Computed values

We ran r2SCAN meta-GGA on Li<sub>2</sub>Cu<sub>5</sub>Zn<sub>5</sub> (P3m1) and found that its E<sub>p</sub>,mid/E<sub>p</sub>,max of the three principal plasma energies is 1, its fraction of incident solar radiation absorbed by a flat surface is 16 %, its visible light transmittance of a film 10 nm thick is 54 %, its Q<sub>LSP</sub> (−ε′/ε″) at 532 nm is 4.31, its reflectance (532 nm) is 88 % and its difference in %R between polarizations (λ = 532 nm) is 2 points. When Li3CaMgGe4 (Amm2) is calculated with r2SCAN meta-GGA, the E<sub>p</sub>,mid/E<sub>p</sub>,max of the three principal plasma energies is 1, the fraction of incident solar radiation absorbed by a flat surface is 30 %, the visible light transmittance of a film 10 nm thick is 31 %, the Q<sub>LSP</sub> (−ε′/ε″) at 633 nm is 0.90, the reflectance (633 nm) is 73 % and the difference in %R between polarizations (λ = 633 nm) is 38 points. We ran r2SCAN meta-GGA on SrY<sub>3</sub>Te<sub>4</sub> (R3m) and found that its E<sub>p</sub>,mid/E<sub>p</sub>,max of the three principal plasma energies is 1, its fraction of incident solar radiation absorbed by a flat surface is 57 %, its visible light transmittance of a film 200 nm thick is 4 %, its Q<sub>LSP</sub> (−ε′/ε″) at 555 nm is 0.00, its reflectance (555 nm) is 11 % and its difference in %R between polarizations (λ = 555 nm) is 9 points. When Mg<sub>3</sub>Pt<sub>4</sub>In<sub>8</sub> (Pm-3m) is calculated with r²SCAN+rVV10, the E<sub>p</sub>,mid/E<sub>p</sub>,max of the three principal plasma energies is 1, the fraction of incident solar radiation absorbed by a flat surface is 36 %, the visible light transmittance of a film 10 nm thick is 20 %, the Q<sub>LSP</sub> (−ε′/ε″) at 633 nm is 0.18, the reflectance (633 nm) is 59 % and the difference in %R between polarizations (λ = 633 nm) is 0 points.